Computed values

tetragonal Rh₄PtGa₅ (space group #123) / HSEsol / density of electronic states g(E) within roughly 0.2 eV on either side of the Fermi level 0.247 states/eV per atom
orthorhombic Pt₄Pd₃ (010) surface (space group #71), film thickness 7.8 Å / r2SCAN+SOC / density of electronic states g(E) within roughly 0.2 eV on either side of the Fermi level 1.591 states/eV per atom
Heusler TiCo₂Ge (110) surface, film thickness 8.2 Å / DFT-PBEsol / density of electronic states g(E) within roughly 0.2 eV on either side of the Fermi level 0.746 states/eV per atom / spin polarisation in the vicinity of the Fermi level 2.20 % / maximum local spin moment 0.551 Bohr magnetons
tetragonal Sc₅SbTe₄ (001) surface (space group #87), film thickness 8.7 Å / HISS / density of electronic states g(E) within roughly 0.2 eV on either side of the Fermi level 0.493 states/eV per atom